DFT results

Task: estimate the DFT-r2SCAN result for Ag at a Σ = 13 (314̄0)[0001] symmetric tilt GB in hexagonal close-packed Ru (on the Ru site under the strongest compression, 1 solute/0.83 nm²) (remark: this method missed its lab check).
Answer: segregation energy from a substitutional site in bulk Ru (negative if bound) -0.12 eV